At the r2SCAN level, rhombohedral CrMn4Co10Si5 (space group #166) shows a total magnetic moment per atom of 1.20 μB/atom.
At the HSE06 level, trigonal SrCu2GeS4 (space group #152) shows a total magnetic moment per atom of 0.00 μB/atom.